We ran r2SCAN on r2SCAN+rVV10 geometries on an M-phase (P21/c) ZrO2 (-101) film with 8 layers of metal ions and vacuum on both sides (after adsorption of 5 H2O per 35 Å² on each of the two surfaces) (remark: not checked against measurements; some molecules are loosely bound and turn easily; sensitive to the arrangement of H) and found that its absolute difference in E_vac between the top and bottom surfaces is 0.00 eV.
We ran r2SCAN+rVV10 on a free-standing (100) slab of polar orthorhombic (Pca21) HfO2 with 6 cation layers (polar c axis, coverage of 2 HF per 25 Å² on each face) (remark: not checked against measurements; sensitive to the arrangement of H) and found that its absolute difference in E_vac between the top and bottom surfaces is 0.00 eV and its ΔIP vs. bare film (bulk VBM reference, mean of both surfaces) is -0.45 eV.
We ran LDA on r2SCAN+rVV10 geometries on an unsupported (101) nanosheet comprising 3 cationic layers of t-Hf0.5Zr0.5O2 (P42/nmc) (indexed with a = 3.6 Å, b = 3.6 Å, c = 5.2 Å, alternating Hf/Zr layers, coverage of 4 H2O per 45 Å² surface cell on each side) (remark: not checked against measurements; it may have no barrier to the lower form; sensitive to the arrangement of H; only metastable) and found that its absolute difference in E_vac between the top and bottom surfaces is 0.03 eV.